Simulation summary

a substrate-free Hf0.5Zr0.5O2 film 2 cation layers thick, cut parallel to the (010) plane of the monoclinic P21/c crystal (Hf/Zr/Hf/Zr plane sequence, bare faces) was studied in r²SCAN+rVV10 (remark: not checked against measurements; it may have no barrier to the lower form; only metastable), where its σ_surf along the 5.11 Å cell vector (tension-positive convention) equals 0.49 N/m, its surface stress f⊥ (perpendicular to the 5.11 Å cell edge, positive for tension) equals 0.62 N/m and its magnitude of the surface shear stress along the 5.11 Å cell edge equals 1.31 N/m.